With HSE06, we obtain for a cadmium substitutional on germanium in argutite (germanium dioxide) (charge -1, spin 1/2, about D2h symmetry, nucleus: O with 3 Ge at 1.87 to 1.90 Å, 4.46 Å from the atom with the most spin, mean of 8 alike) a smallest-magnitude principal value of the ¹⁷O hyperfine tensor of 0.59 MHz, a ¹⁷O A-tensor eigenvalue of intermediate magnitude of 0.74 MHz, a ¹⁷O HFC principal value A_ii (greatest in magnitude) of -6.02 MHz and a core-polarization contribution to the ¹⁷O isotropic hyperfine coupling constant of 1.72 MHz.

Calculations on gaseous SiI(OMe)2 (name: iododimethoxosilicon) with binary-encounter-Bethe (BEB) theory on G0W0 levels//ωB97X-D3(BJ) (remark: not checked against measurements) yield an electron kinetic energy at the ionisation cross-section peak (E_peak) of 70 eV.

With LAK on r²SCAN geometries, we obtain for a Ga atom (bonded to 4 O; 3.20 Å from the defect) at interstitial H (charge -1; as H on metal; nearest metals Zn at 1.7 Å, Zn at 1.7 Å, Ga at 3.1 Å, Ga at 3.2 Å and Ga at 3.4 Å) in amorphous oxide of Ga and Zn in the atomic ratio 1:1 (remark: such values missed their lab check; a learned potential made the glass; usually not the lowest form at this charge) a quadrupole interaction constant C_Q of the ⁷¹Ga nucleus of 33.5 MHz.

With ωB97M-V/SMD//B3LYP-D4 with 12 explicit outer waters, we obtain for the formation of [Fe(C6H5O7)(OH)(H2O)2]²⁻(aq) and H⁺(aq) from [Fe(C6H5O7)(H2O)3]⁻(aq) (ligand, in any protonation state: citrate) (remark: this method missed its lab check; the method's mean absolute error on like measurements is 1.6 log units) an acid dissociation constant (pKa) at 25 °C of 10.2 and a Δ_rG° at 25 °C of 58.0 kJ mol⁻¹.